DFT results

A La(Sc) center in monoclinic wolframite ScNbO₄ (1 in 4) was studied in HSE06, where its substitutional energy equals 0.72 eV.
Within r2SCAN+rVV10, a Fe(Sn) center in orthorhombic CaSnO₃ (1 in 8) (remark: doubtful: it includes the strain energy of another functional's geometry) is found to have a substitutional energy of 2.02 eV.
An Al(Ni) center in NbIrNiZn [I-4m2] (1 in 8) was studied in PBEsol, where its substitutional energy equals 0.19 eV.
Within PBEsol, a Ca(Ti) center in B11 TiAu [P4/nmm] (1 in 16) is found to have a substitutional energy of 1.61 eV.